DFT results

| Compound | Space group | Case | Functional | Result |
|---|---|---|---|---|
| PbGe2I6 | R-3m, #166 | - | DD-RSH-CAM with spin-orbit coupling | theoretical band-gap energy 2.62 eV |
| Ca4MnO5 | C2/m, #12 | (31-2) slab | r2SCAN+U | E_surf 0.76 J m⁻² |